Simulation summary

When the Nb + La system (two neutral atoms in free space) (lowest-lying state found, classical elastic scattering, repulsive part of the interaction, La initially at rest, vs. Nb lab kinetic energy) is calculated with scalar-relativistic r²SCAN (remark: not checked against measurements), the nuclear stopping cross section per target atom at a projectile energy of 167 eV is 429 eV Å², the nuclear stopping cross section per target atom at a projectile energy of 501 eV is 838 eV Å², the nuclear stopping cross section per target atom at a projectile energy of 1669 eV is 1550 eV Å² and the nuclear stopping cross section per target atom at a projectile energy of 5007 eV is 2520 eV Å².
We ran scalar-relativistic r²SCAN on the Mg + V system (two neutral atoms in free space) (lowest-lying state found, classical elastic scattering, repulsive part of the interaction, Mg initially at rest, vs. V lab kinetic energy) (remark: not checked against measurements) and found that its nuclear stopping cross section per target atom at a projectile energy of 310 eV is 411 eV Å², its nuclear stopping cross section per target atom at a projectile energy of 929 eV is 665 eV Å², its nuclear stopping cross section per target atom at a projectile energy of 3096 eV is 988 eV Å² and its nuclear stopping cross section per target atom at a projectile energy of 9288 eV is 1330 eV Å².
We ran scalar-relativistic r²SCAN on the Kr + Re system (two neutral atoms in free space) (lowest-lying state found, classical elastic scattering, repulsive part of the interaction, Kr initially at rest, vs. Re lab kinetic energy) (remark: not checked against measurements) and found that its nuclear stopping cross section per target atom at a projectile energy of 322 eV is 696 eV Å², its nuclear stopping cross section per target atom at a projectile energy of 967 eV is 1340 eV Å², its nuclear stopping cross section per target atom at a projectile energy of 3222 eV is 2500 eV Å² and its nuclear stopping cross section per target atom at a projectile energy of 9666 eV is 4160 eV Å².
When the Rb + Re system (two neutral atoms in free space) (lowest-lying state found, classical elastic scattering, repulsive part of the interaction, Rb initially at rest, vs. Re lab kinetic energy) is calculated with scalar-relativistic r²SCAN (remark: not checked against measurements), the nuclear stopping cross section per target atom at a projectile energy of 318 eV is 692 eV Å², the nuclear stopping cross section per target atom at a projectile energy of 954 eV is 1340 eV Å², the nuclear stopping cross section per target atom at a projectile energy of 3179 eV is 2530 eV Å² and the nuclear stopping cross section per target atom at a projectile energy of 9536 eV is 4190 eV Å².
We ran scalar-relativistic r²SCAN on the Ge + Au system (two neutral atoms in free space) (lowest-lying state found, classical elastic scattering, repulsive part of the interaction, Au initially at rest, vs. Ge lab kinetic energy) (remark: not checked against measurements) and found that its nuclear stopping cross section per target atom at a projectile energy of 137 eV is 255 eV Å², its nuclear stopping cross section per target atom at a projectile energy of 411 eV is 504 eV Å², its nuclear stopping cross section per target atom at a projectile energy of 1369 eV is 948 eV Å² and its nuclear stopping cross section per target atom at a projectile energy of 4106 eV is 1580 eV Å².
We ran scalar-relativistic r²SCAN on an isolated pair of neutral C and Cr atoms (lowest electronic state found, classical scattering by the repulsive part of the potential, Cr striking C at rest, by laboratory energy) (remark: not checked against measurements) and found that its nuclear stopping cross section per target atom at a projectile energy of 533 eV is 298 eV Å², its nuclear stopping cross section per target atom at a projectile energy of 1599 eV is 524 eV Å², its nuclear stopping cross section per target atom at a projectile energy of 5329 eV is 785 eV Å² and its nuclear stopping cross section per target atom at a projectile energy of 15987 eV is 947 eV Å².
We ran scalar-relativistic r²SCAN on the Mg + La system (two neutral atoms in free space) (lowest-lying state found, classical elastic scattering, repulsive part of the interaction, Mg initially at rest, vs. La lab kinetic energy) (remark: not checked against measurements) and found that its nuclear stopping cross section per target atom at a projectile energy of 672 eV is 732 eV Å², its nuclear stopping cross section per target atom at a projectile energy of 2015 eV is 1200 eV Å², its nuclear stopping cross section per target atom at a projectile energy of 6715 eV is 2000 eV Å² and its nuclear stopping cross section per target atom at a projectile energy of 20145 eV is 2840 eV Å².
We ran scalar-relativistic r²SCAN on the O + Ru system (two neutral atoms in free space) (lowest-lying state found, classical elastic scattering, repulsive part of the interaction, O initially at rest, vs. Ru lab kinetic energy) (remark: not checked against measurements) and found that its nuclear stopping cross section per target atom at a projectile energy of 732 eV is 422 eV Å², its nuclear stopping cross section per target atom at a projectile energy of 2195 eV is 800 eV Å², its nuclear stopping cross section per target atom at a projectile energy of 7317 eV is 1400 eV Å² and its nuclear stopping cross section per target atom at a projectile energy of 21952 eV is 1910 eV Å².